First-principles data

With r²SCAN+rVV10, we obtain for MoF₆ on a fluorinated monoclinic HfO₂(001) slab with 7.6 F in bridging sites per nm² (coverage 0.95 per nm², reacted: split into MoF5 (on Hf and O) and F (on Hf), 1 Mo-F bond opened) (remark: not checked against measurements; one of several forms of this termination; the surface is metastable, as it has a lower form; other products may be lower) a reactive adsorption energy from the gas (negative if exothermic) of -1.95 eV.

Calculations on acetic acid adsorbed on bare β-Si3N4(0001) (coverage 0.67 per nm², reacted: split into C2H3O (on N and Si) and OH (on Si), 1 C-O bond opened) with HSE06-D3//r²SCAN+rVV10 (remark: not checked against measurements; the surface is metastable, as it has a lower form; other products may be lower) yield a reactive adsorption energy from the gas (negative if exothermic) of -6.04 eV.

With rev-vdW-DF2//r²SCAN+rVV10, we obtain for CF3COOH adsorbed on Si(100)-(2×1), with one H on each dimer atom (coverage 0.85 per nm², reacted: 1 of its O on 1 Si, 1 of its C on 1 Si, inserted into a surface bond, and in the surface 1 Si-Si bond opened) (remark: not checked against measurements; other products may be lower) a reactive adsorption energy from the gas (negative if exothermic) of -0.94 eV.

With r²SCAN+rVV10, we obtain for adsorbed NF₂ on alpha-cristobalite SiO₂(101), 4.9 single SiOH/nm² (coverage 0.61 per nm², reacted: split into NOHF (with OH from the surface, unbound) and F (on Si), 1 F-N bond opened) (remark: this method missed its lab check; other products may be lower) a reactive adsorption energy from the gas (negative if exothermic) of -1.47 eV.

Calculations on TiCl₄ on the bare surface of amorphous Al₂O₃ (coverage 0.90 per nm², reacted: split into TiCl3 (on Al and O) and Cl (on Al), 1 Ti-Cl bond opened) with RPBE-D3//r²SCAN+rVV10 (remark: not checked against measurements; one small patch, and a learned potential made the glass; other products may be lower) yield a reactive adsorption energy from the gas (negative if exothermic) of -2.56 eV.

With rev-vdW-DF2//r²SCAN+rVV10, we obtain for HBr adsorbate on hexagonal La₂O₃(0001) bearing 10.0 OH per nm² from hydroxylation (coverage 0.83 per nm², reacted: split into Br (on La) and H (on O), 1 Br-H bond opened) (remark: not checked against measurements; one of several forms of this termination; the surface is metastable, as it has a lower form; other products may be lower) a reactive adsorption energy from the gas (negative if exothermic) of -2.19 eV.

With r²SCAN+rVV10, we obtain for clean Si₀.₅Ge₀.₅(100)-p(2×2) with buckled dimers and adsorbed MoO₂Cl₂ (coverage 0.82 per nm², reacted: split into MoO2Cl (on Ge and Si) and Cl (on Si), 1 Mo-Cl bond opened) (remark: this method missed its lab check; one random arrangement of the alloy; other products may be lower) a reactive adsorption energy from the gas (negative if exothermic) of -3.03 eV.

With ωB97M-V//r²SCAN+rVV10, we obtain for GaN(0001) with OH on three of every four top Ga atoms and H₂O on the fourth, with adsorbed BCl₃ (coverage 0.95 per nm², reacted: split into BOHCl2 (with OH from the surface, unbound) and Cl (on Ga), 1 B-Cl bond opened) (remark: not checked against measurements; the slab has an unscreened polarization field; the surface is metastable, as it has a lower form; other products may be lower) a reactive adsorption energy from the gas (negative if exothermic) of -1.91 eV.

With r²SCAN+rVV10, we obtain for HF adsorbate on a fluorinated wurtzite-type ZnO(101̄0) slab, 11.9 F atoms/nm² (coverage 0.75 per nm², reacted: split into F (on Zn) and H (on O), 1 F-H bond opened) (remark: not checked against measurements; the surface is metastable, as it has a lower form; other products may be lower) a reactive adsorption energy from the gas (negative if exothermic) of -1.30 eV.

Calculations on SiMe3Cl adsorbed on bare cubic TaN(100), distorted (coverage 0.65 per nm², reacted: split into SiC3H9 (on Ta) and Cl (on Ta), 1 Si-Cl bond opened) with rev-vdW-DF2 (remark: the same calculation in r2SCAN+rVV10 missed its lab check; the thin slab distorts; the surface is metastable, as it has a lower form; other products may be lower) yield a reactive adsorption energy from the gas (negative if exothermic) of -1.86 eV.

Calculations on CO on hydroxylated rutile SnO₂(110) (4.7 terminal OH, 4.7 bridging OH per nm²) (coverage 0.78 per nm², reacted: CO2 (with O from the surface, unbound)) with rev-vdW-DF2//r²SCAN+rVV10 (remark: not checked against measurements; electrons probably enter the slab's conduction band, so it's sensitive to the cell and method; depends on the slab's thickness; other products may be lower) yield a reactive adsorption energy from the gas (negative if exothermic) of -0.50 eV.

With rev-vdW-DF2//r²SCAN+rVV10, we obtain for AlMe2Cl adsorbed on bare bixbyite In2O3(111) (coverage 0.56 per nm², reacted: split into AlCH3Cl (on O) and CH3 (on O), 1 Al-C bond opened) (remark: not checked against measurements; electrons probably enter the slab's conduction band, so it's sensitive to the cell and method; counts from the monomer, though the vapour can be largely dimers; other products may be lower) a reactive adsorption energy from the gas (negative if exothermic) of -3.11 eV.

With rev-vdW-DF2, we obtain for SiMe3(NHSiMe3) adsorbed on bare RuAl(110) (coverage 1.00 per nm², reacted: split into Si2C5H16N (on Ru) and CH3 (on Ru), 1 Si-C bond opened) (remark: the same calculation in r2SCAN+rVV10 missed its lab check; other products may be lower) a reactive adsorption energy from the gas (negative if exothermic) of -1.82 eV.

Calculations on N₂O on an otherwise clean W(110) surface (coverage 0.88 per nm², reacted: split into N2 (on W) and O (on W), 1 N-O bond opened) with r²SCAN+rVV10 (remark: this method missed its lab check; other products may be lower) yield a reactive adsorption energy from the gas (negative if exothermic) of -6.78 eV.

With r²SCAN+rVV10, we obtain for Hf(NMe2)4 adsorbed on bare TiN(111), ending in Ti (coverage 0.68 per nm², reacted: split into HfC8H23N4 (on Ti) and H (on Ti), 2 C-H bonds opened and 1 Hf-H bond formed) (remark: this method missed its lab check; the slab's magnetism is unchecked; the slab's magnetism is probably much exaggerated; other products may be lower) a reactive adsorption energy from the gas (negative if exothermic) of -6.86 eV.

Calculations on ZnEt2 adsorbed on Ir(111), with a quarter layer of O in fcc hollows (2×2) (coverage 0.98 per nm², reacted: split into ZnC2H5 (on Ir) and C2H5 (on Ir), 1 Zn-C bond opened) with rev-vdW-DF2 (remark: not checked against measurements) yield a reactive adsorption energy from the gas (negative if exothermic) of -2.39 eV.

With RPBE-D3//r²SCAN+rVV10, we obtain for SiH3(NMe2) adsorbed on bare rutile TiO2(110) (coverage 0.87 per nm², reacted: its Si on 2 O, rearranged, and in the adsorbate 1 Si-H bond opened and 1 N-H bond formed) (remark: not checked against measurements; electrons probably enter the slab's conduction band, so it's sensitive to the cell and method; depends on the slab's thickness; other products may be lower) a reactive adsorption energy from the gas (negative if exothermic) of -1.99 eV.

With rev-vdW-DF2, we obtain for SiH₃(NiPr₂) on an otherwise clean Mo(110) surface (coverage 0.89 per nm², reacted: split into SiC6H16N (on Mo) and H (on Mo), 1 Si-H bond opened) (remark: the same calculation in r2SCAN+rVV10 missed its lab check; other products may be lower) a reactive adsorption energy from the gas (negative if exothermic) of -3.39 eV.

Calculations on SiHCl₃ on an otherwise clean Co(0001) surface (coverage 1.19 per nm², reacted: split into SiCl2 (on Co), H (on Co) and Cl (on Co), 1 Si-H and 1 Si-Cl bonds opened) with rev-vdW-DF2 (remark: the same calculation in r2SCAN+rVV10 missed its lab check; other products may be lower) yield a reactive adsorption energy from the gas (negative if exothermic) of -2.38 eV.

With vdW-DF2, we obtain for O₂ on a (2×2)-O overlayer at hcp hollows on Ru(0001), θ_O = 1/4 ML (coverage 0.99 per nm², reacted: split into 2 × O (on Ru), 1 O-O bond opened) (remark: not checked against measurements; other products may be lower) a reactive adsorption energy from the gas (negative if exothermic) of -4.34 eV.

Calculations on hexafluoroacetylacetone (enol) adsorbed on amorphous Si2N2O with 1.7 NH2, 3.4 OH and 3.4 NH per nm² (coverage 0.85 per nm², reacted: split into C5HO2F6 (unbound) and H (on N), 1 O-H bond opened) with ωB97M-V//r²SCAN+rVV10 (remark: not checked against measurements; one small patch, and a learned potential made the glass; the surface is metastable, as it has a lower form; other products may be lower) yield a reactive adsorption energy from the gas (negative if exothermic) of -0.97 eV.

With r²SCAN+rVV10, we obtain for Ti(NMe2)4 adsorbed on Ge(100)-(2×1), with one Cl on each dimer atom (coverage 0.78 per nm², reacted: split into TiC6H18N3Cl (with Cl from the surface, unbound) and C2H6N (on Ge), 1 Ti-N bond opened) (remark: not checked against measurements; other products may be lower) a reactive adsorption energy from the gas (negative if exothermic) of -1.43 eV.